DFT results

According to optB88-vdW, Zr substituting for Hf in HfCuAl2 in P4/mmm (1 in 8) has a density of states within about 0.4 eV of the Fermi level of 0.368 states/eV per atom.
At the DFT-PBEsol level, C<sub>N</sub> in tetragonal La<sub>2</sub>N<sub>2</sub>Zn in I4/mmm, tetragonal (1 in 10) (remark: doubtful: the cells may differ in a second way, such as a distortion that only some of them made, so their differences needn't come from the stated change) shows a density of states within about 0.4 eV of the Fermi level of 0.372 states/eV per atom.
According to r2SCAN+rVV10, Ru<sub>Ni</sub> in L12 trinickel silicide (1 in 24) has a density of states within about 0.4 eV of the Fermi level of 0.681 states/eV per atom.
At the rev-vdW-DF2 level, neutral Va<sub>W</sub> (8-fold site) in orthorhombic B<sub>3</sub>W<sub>2</sub> in Imm2, orthorhombic (25-atom cell) shows a density of states within about 0.4 eV of the Fermi level of 0.251 states/eV per atom.
According to EV93, TaMnPt2 in P4/mmm has a density of states within about 0.4 eV of the Fermi level of 0.402 states/eV per atom, a spin polarisation near the Fermi level of -58.89 % and a largest spin moment on one atom of 2.741 μB.
At the DFT-r2SCAN level, monoclinic AgCrF<sub>2</sub>Te in P2/m, monoclinic shows a density of states within about 0.4 eV of the Fermi level of 0.194 states/eV per atom, a spin polarisation near the Fermi level of 49.64 % and a largest spin moment on one atom of 2.964 μB.
According to DFT-HSE06, a neutral Zn vacancy (7-fold site) in Ca3RhZn3 in P-1 (28-atom cell) has a density of states within about 0.4 eV of the Fermi level of 0.481 states/eV per atom.
According to vdW-DF, neutral Va<sub>Li</sub> (next to 8 Li) in cubic Li<sub>3</sub>Tl in Fm-3m, cubic (32-atom cell) has a density of states within about 0.4 eV of the Fermi level of 0.397 states/eV per atom.
At the DFT-PBEsol level, hexagonal palladium monotelluride shows a density of states within about 0.4 eV of the Fermi level of 0.508 states/eV per atom.
According to DFT-r2SCAN, tetragonal AlMg<sub>2</sub>Rh<sub>4</sub>Si in P4/mmm, tetragonal has a density of states within about 0.4 eV of the Fermi level of 0.176 states/eV per atom.
At the DFT-r2SCAN level, neutral Ti<sub>Ni</sub> in cubic AlNiRuTi in F-43m, cubic (32-atom cell) shows a density of states within about 0.4 eV of the Fermi level of 0.631 states/eV per atom.
According to optPBE-vdW, neutral Va<sub>Co</sub> in tetragonal CoFe<sub>4</sub>NiPd<sub>2</sub> in P4/mmm, tetragonal (32-atom cell) has a density of states within about 0.4 eV of the Fermi level of 0.894 states/eV per atom, a spin polarisation near the Fermi level of -45.25 %, a net spin moment of the cell of 53.03 μB and a largest spin moment on one atom of 2.748 μB.